Calculated properties

Within r2SCAN meta-GGA, Sr at the Hf position in m-hafnium oxide (net spin 1 μB at charge +1 and 0 μB at charge 0, in a metastable form at charge 0) (remark: the host also self-traps holes; from an extrapolated curve; such barriers missed their lab check, and real ones can be far lower) is found to have a classical h⁺ capture barrier (CCD curve crossing, q_initial = 0) of 0.16 eV and an Eb (Marcus), hole capture, q = 0 of 0.22 eV.